Task: estimate the r2SCAN+rVV10 result for KSc$_9$Mg$_9$B$_{30}$ (P31m, #157).
Answer: magnetic moment 0.0 μB per atom

Task: estimate the r2SCAN meta-GGA result for neodymium tantalate (I-4, #82) (remark: 4f moments left out).
Answer: magnetic moment 0.0 μB per atom

Q: What does r2SCAN meta-GGA give for CaInN (Pmma)?
A: The magnetic moment is 0.0 μB per atom.

Q: What does r2SCAN meta-GGA give for Gd4Cr4SiO20 (I41/a) (remark: the magnetic order is undecided)?
A: The magnetic moment is 0.0 μB per atom.

Task: estimate the r2SCAN meta-GGA result for Ba$_3$PbSn$_4$O$_{12}$ (R3m, #160).
Answer: magnetic moment 0.0 μB per atom

Q: What does r2SCAN+rVV10 give for Hg$_3$Te$_2$S (P-4m2, #115)?
A: The magnetic moment is 0.0 μB per atom.

Task: estimate the r2SCAN meta-GGA result for Ba$_3$Si$_4$ (Cmcm, #63).
Answer: magnetic moment 0.0 μB per atom

Q: What does r2SCAN+rVV10 give for Li$_4$CuGa$_2$SbS$_8$ (P-42m, #111)?
A: The magnetic moment is 0.0 μB per atom.

Q: What does r2SCAN+U give for CoGeTeO6 (Cmm2)?
A: The magnetic moment is 0.0 μB per atom.

Task: estimate the r2SCANh result for Ca$_{24}$Sn$_3$TeO$_{32}$ (Pm-3m, #221).
Answer: magnetic moment 0.0 μB per atom

Q: What does r2SCAN meta-GGA give for Na$_2$MgPd$_2$ (I4/mmm, #139)?
A: The magnetic moment is 0.0 μB per atom.

Q: What does r2SCAN+rVV10 give for CsTh2Sb3 (P-3m1)?
A: The magnetic moment is 0.0 μB per atom.

Q: What does r2SCAN meta-GGA give for CuNi2Se6 (Pbca)?
A: The magnetic moment is 0.0 μB per atom.

Q: What does r2SCAN+D4 give for Pt$_2$GaGeSe$_8$ (C2/m, #12)?
A: The magnetic moment is 0.0 μB per atom.

Task: estimate the DFT (PBEsol) result for Pb$_3$Ti$_4$O$_{12}$ (R-3, #148).
Answer: magnetic moment 0.0 μB per atom

Q: What does r2SCAN meta-GGA give for CsPd6S2 (P-3)?
A: The magnetic moment is 0.0 μB per atom.

Q: What does r2SCAN+rVV10 give for Li$_2$Te·2H$_2$O (Cmmm, #65)?
A: The magnetic moment is 0.0 μB per atom.

Task: estimate the r2SCAN+rVV10 result for PbSeO4 (I41/amd).
Answer: magnetic moment 0.0 μB per atom

Q: What does r2SCAN+rVV10 give for Ga$_3$AsS$_3$ (Cmc2$_1$, #36)?
A: The magnetic moment is 0.0 μB per atom.

Task: estimate the r2SCAN meta-GGA result for OsTe$_{15}$O$_{48}$ (R-3, #148) (remark: the magnetic order is undecided).
Answer: magnetic moment 0.0 μB per atom

Task: estimate the r2SCAN+rVV10 result for Hg$_3$In$_2$As$_4$Se$_{12}$ (P-42c, #112).
Answer: magnetic moment 0.0 μB per atom

Task: estimate the r2SCAN meta-GGA result for Ba6SrO7 (R-3).
Answer: magnetic moment 0.0 μB per atom

Q: What does DFT (PBEsol) give for BaTh(BO3)2 (R-3)?
A: The magnetic moment is 0.0 μB per atom.

Task: estimate the r2SCAN meta-GGA result for BaCd2O3 (Immm).
Answer: magnetic moment 0.0 μB per atom